First-principles data

Task: estimate the rev-vdW-DF2 result for a bilayer of WSSe (Se-W-S from the bottom) on MoSSe (S-Mo-Se from the bottom) in AbA AbA stacking (bottom-up stacking notation, uppercase anions, strained into a commensurate 1×1 cell) (remark: not checked against measurements).
Answer: electrostatic potential step (vacuum above minus below) 39.9 mV

Q: What does optB86b-vdW give for a bilayer of H-WSTe (S-W-Te from the bottom) on MoSe2 in AbA AbA stacking (bottom-up stacking notation, uppercase anions, strained into a commensurate 1×1 cell) (remark: not checked against measurements)?
A: The electrostatic potential step (vacuum above minus below) is 1372.6 mV.